HSE06 gives an O vacancy with added N near the interface of amorphous SiO2 on amorphous InGaZnO4 (model 2) (1.2 Å into the amorphous InGaZnO4 from interface 1) (remark: one site in one model; shallow levels aren't counted; the defect moves or rebonds away from this site; includes a wider rearrangement of the stack; a more oxidized form may be more stable; its depth differs with its charge) a stable charge with the Fermi level at the VBM of amorphous InGaZnO4 of 5 e.